First-principles data

## Ba2ZnHfS5 (space group Cmc21)
r²SCAN+rVV10 results
rms atomic displacement of barium per Cartesian direction at 0 K: 0.040 Å
rms atomic displacement of zinc per Cartesian direction at 0 K: 0.051 Å
rms atomic displacement of hafnium per Cartesian direction at 0 K: 0.035 Å
rms atomic displacement of sulfur per Cartesian direction at 0 K: 0.052 Å

## Cl2NbS2 (space group C2/m, No. 12)
r²SCAN+rVV10 results
rms atomic displacement of niobium per Cartesian direction at 0 K: 0.035 Å
rms atomic displacement of sulfur per Cartesian direction at 0 K: 0.053 Å
rms atomic displacement of chlorine per Cartesian direction at 0 K: 0.053 Å